{"compound": "Sn2SiGe3", "space_group": "Cm", "method": "MS2", "calculated band gap [eV]": 0.0}
{"compound": "Lu4AlNbO10 (lutetium aluminum niobium oxide)", "space_group": "Cc", "system": "+4.5% biaxial strain in the (001) plane, other dimensions held", "method": "HSE03", "calculated band gap [eV]": 4.9}